{"formula": "the gas-phase reaction H2 → 2 H", "xc": "a collision-limit estimate on ωB97M(2)//PBE0-D3(BJ) with Lindemann falloff", "remark": "not checked against measurements", "decadic logarithm of the maximum rate coefficient in s⁻¹ at 300 °C in 100 Pa of N2": -31.6}
{"formula": "adsorbate-free Rh(111)", "case": "surface Rh atom (bonded to H and 9 Rh; level with the adsorbate-free surface's top heavy atom) beside reacted Ta(NMe2)5 (split into C8H24N4Ta (on Rh) and C2H6N (on Rh)), adsorbate coverage of 1.01 per nm²", "xc": "RPBE ΔSCF on r2SCAN+rVV10 geometries", "remark": "its lab check passed, but had no case like this; other products may be lower", "Rh 3d5/2 core-level binding energy relative to EF (calibrated against one experimental peak) [eV]": 306.84, "Rh 3d5/2 BE shift from the substrate signal [eV]": -0.38}
{"formula": "the reaction Al(CH3)F* → Al(CH3)* + F* on Al-terminated Al3Ta(110)", "xc": "rev-vdW-DF2", "length of the breaking Al-F bond in the transition state [angstrom]": 2.53, "abs(ν_imag) at the TS, rigid slab [cm^-1]": 104, "transition-state net Bader charge of the adsorbate [e]": -0.57, "change in forward activation energy on including zero-point energy [eV]": -0.02}
{"formula": "aqueous cleavage of the Si-Si bond of SiF-Si at a corner of a ten-atom cage cut from silicon and capped with H, as on a (111) face (a cluster model of silicon) by HF", "case": "3 additional explicit water molecules, 1 M etchant, associative mechanism", "xc": "ωB97M-V/SMD//B3LYP-D4", "remark": "this method missed its lab check", "electronic energy of the pre-reaction complex with respect to the separated reactants [kJ/mol]": -20.7, "electronic energy of TS1 (Si–F bond formation and 2 H transfers) relative to the separated reactants [kJ/mol]": 1.8, "ΔE_elec of the first intermediate (adduct) vs. separated reactants [kJ/mol]": -9.8, "ΔE_elec of INT2 (bond broken, new group on the center) vs. separated reactants [kJ/mol]": 38.4, "electronic energy of the hydrogen-transfer transition state (TS3) referenced to the infinitely separated reactants [kJ/mol]": 46.3, "electronic energy of the product complex relative to the isolated reactants [kJ/mol]": -96.5}
{"formula": "gaseous NBr3", "case": "name: nitrogen tribromide", "xc": "ωB97X-D3(BJ)", "harmonic vibrational frequency of mode 1 of 6 (ascending order) [cm^-1]": 164, "harmonic vibrational frequency of mode 2 of 6 (ascending order) [cm^-1]": 165, "harmonic vibrational frequency of mode 3 of 6 (ascending order) [cm^-1]": 234, "harmonic vibrational frequency of mode 4 of 6 (ascending order) [cm^-1]": 459, "harmonic vibrational frequency of mode 5 of 6 (ascending order) [cm^-1]": 692, "harmonic vibrational frequency of mode 6 of 6 (ascending order) [cm^-1]": 692}
{"formula": "wurtzite AlN", "sg": "P6_3mc", "case": "aluminum-site iridium (Ir_Al), charge state +2", "xc": "HSE06 hybrid DFT", "remark": "from a small supercell, whose images affect the defect strongly", "d_Ir–N (3 nearest N) [angstrom]": 1.92, "Ir–N stretching force constant for the 3 nearest N neighbors [eV/Å²]": 16.5, "interatomic distance r(Ir–N) to the 4th closest N atom [angstrom]": 2.01, "spring constant along the line from iridium to the 4th closest nitrogen atom [eV/Å²]": 10.1}
{"formula": "amorphous MoO3 with 4.1 OH/nm² (model of the native oxide on Mo)", "case": "reaction HfCp2Me2 → Hf(C5H5)2Me* + Me* (HfCp2Me2 = bis(cyclopentadienyl)dimethylhafnium), 1.46 nm² surface unit cell", "xc": "rev-vdW-DF2//r2SCAN+rVV10", "remark": "r2SCAN+rVV10 missed its lab check on barriers; from a constrained structure, not a true saddle; one patch of a glass that a learned potential made", "activation energy Ea referenced to the adsorbed state [eV]": 0.78, "ETS − E(separated reactants) [eV]": 0.01}
{"formula": "surface reaction NH3_ads → NH2_ads + H_ads on Mo(110) with 5.3 × 10¹⁴ cm⁻² of preadsorbed Cl", "case": "1.12 nm² surface supercell", "xc": "r2SCAN+rVV10//rev-vdW-DF2", "remark": "the same calculation in rev-vdW-DF2 missed its lab check on clean surfaces' barriers; the layer rearranges into a higher form than its reference, and a lower one may exist; any barrier to entering the layer is left out", "ETS relative to the gas-phase reactant [eV]": -0.01}
{"formula": "initially bare amorphous InGaZnO4 surface at an adsorbed HF coverage of 6.0 nm⁻²", "case": "surface unit cell of 1.16 nm²", "xc": "rev-vdW-DF2//r2SCAN+rVV10", "remark": "a rebuilt layer, which a real surface needn't reach; one patch of a glass that a learned potential made", "shift of the vacuum level from the unmodified surface, relative to the potential deep in the slab [eV]": -0.80}
{"formula": "gas-phase dissociative ionization e⁻ + tBuF → CH3CFCH3⁺ + CH3 + 2 e⁻", "case": "parent molecule: tert-butyl fluoride", "xc": "B2GP-PLYP-D3(BJ)//ωB97X-D3(BJ)", "remark": "this method's mean absolute error is over its lab check's limit", "thermodynamic threshold energy at 0 K [eV]": 10.79}
{"formula": "gas-phase dissociation SbH2(OEt) → SbH(OEt) + H", "xc": "ωB97M-V//ωB97X-D3(BJ)", "remark": "not checked against measurements", "bond dissociation energy at 0 K [eV]": 2.73}
{"formula": "Si(100)-2×1 saturated with one NH2 and one H per dimer (NH2 groups aligned on one side of the row)", "case": "band of the scissor of NH2 bonded to Si (3 modes per cell) at the reacting site after the step N-H* + MoO2Cl2 → N-MoO2Cl* + HCl, 1.2 nm² supercell", "xc": "rev-vdW-DF2", "remark": "the product may have lower forms", "harmonic freq. (intensity-weighted avg.) [cm^-1]": 1519}
{"formula": "dissociative attachment of an electron to an isolated Os(OH) molecule yielding OH⁻ and atomic Os", "xc": "B2GP-PLYP-D3(BJ)//ωB97X-D3(BJ)", "remark": "not checked against measurements; includes a large, rough spin-orbit shift", "thermodynamic threshold energy at 0 K [eV]": 1.90}
{"formula": "gaseous CH3CHF", "case": "name: 1-fluoroethyl radical", "xc": "ωB97X-D3(BJ)", "E_ZPE [eV]": 1.468, "minimum harmonic frequency ω_min [cm^-1]": 202, "harmonic wavenumber of the highest-frequency mode [cm^-1]": 3200}
{"formula": "gaseous PPhCl2", "case": "name: dichloro(phenyl)phosphine", "xc": "binary-encounter-Bethe (BEB) theory on Hartree-Fock orbitals with an ωB97M-V threshold", "remark": "not checked against measurements", "electron-impact total ionization cross section (TICS) at 70 eV [Å²]": 21.1, "electron-impact total ionization cross section (TICS) at 100 eV [Å²]": 20.4, "electron-impact total ionization cross section (TICS) at 200 eV [Å²]": 16.0, "electron-impact total ionization cross section (TICS) at 500 eV [Å²]": 9.25, "electron-impact total ionization cross section (TICS) at 1000 eV [Å²]": 5.58}
{"formula": "dissociative electron capture by GeCl(NH2)3 in the gas phase giving GeCl(NH2)2 + NH2⁻", "xc": "ωB97M-V//ωB97X-D3(BJ)", "remark": "not checked against measurements", "thermodynamic threshold energy at 0 K [eV]": 3.02}